Calculated properties

Ce3As2S (Immm) was studied in DFT-r2SCAN, where its volume equals 27 Å³/atom.
Within DFT-HSE06, orthorhombic PbDy4Te3 (Cmmm) (remark: 4f levels left out) is found to have a computed band gap of 0.0 eV.
A neutral missing Mn atom in orthorhombic TmMnGe (Pnma) was studied in DFT-r2SCAN (remark: 4f moments left out), where its change of the net moment by a vacancy equals 3.89 μB.
Within r²SCAN+rVV10, a (100)-oriented surface of cubic CdSc2Se4 (Fd-3m) is found to have a surface energy of 0.7 J/m2.
Within DFT-r2SCAN, a (1-10)-oriented surface of triclinic Mo2AlGe3 (P1) is found to have a surface energy of 1.8 J/m2.
tetragonal Mg16TiSn7Ge8P32 (I-4) was studied in r²SCANh, where its computed band gap equals 1.8 eV.
rhombohedral Co7Pt6 (R-3m) was studied in DFT-r2SCAN, where its formation energy equals -0.1 eV/atom.
Within DFT-r2SCAN, a (001)-oriented surface of tetragonal BaPdIn2Sn (I4mm) (remark: on the Ba side of (001), O next to Ba, H to Ba and Sn) is found to have a barrier to splitting adsorbed H2O in r2SCAN of 0.55 eV and a transition-state energy for splitting H2O in r2SCAN of -0.022 eV.
A (0001)-oriented surface of rhombohedral PtSi64 (R-3m) was studied in DFT-r2SCAN (remark: may be polar), where its surface energy equals 1.6 J/m2.
triclinic Hf12Sn3NbO32 (P1) was studied in DFT-r2SCAN (remark: the magnetic order is undecided), where its largest atomic moment equals 0.43 μB, its magnetisation equals 0.02 T and its lead of parallel spins over the best other order equals 0.0 meV per magnetic atom.
A (001)-oriented surface of triclinic Pd13Se2 (P-1) was studied in RPBE, where its adsorption energy of H by RPBE equals -0.35 eV, its adsorption energy of S by RPBE equals -1.13 eV and its adsorption energy of H less that of S by RPBE equals 0.77 eV.
tetragonal FeGa2Al6 (P4/nbm) was studied in DFT-r2SCAN, where its spin polarisation of the current, negative for the minority spin equals 0.00 %, its lowest plasma frequency of any direction equals 2.31 eV, its highest plasma frequency of any direction equals 3.86 eV, its resistivity times mean free path equals 21.3 10⁻¹⁶ Ω m², its resistivity times mean free path, along the best axis equals 17.5 10⁻¹⁶ Ω m² and its resistivity times mean free path, along the worst axis equals 38.6 10⁻¹⁶ Ω m².